Simulation summary

Crystal, System, Functional, Remark, "Lowest segregation energy E_seg,min with respect to the most stable solute site in bulk Ir (negative if bound) [eV]"
W at the Σ5 (210)[001] symmetric tilt grain boundary in fcc Ir, 1.21 solute atoms per nm², RPBE, the same calculation in r2SCAN missed its lab check, -0.10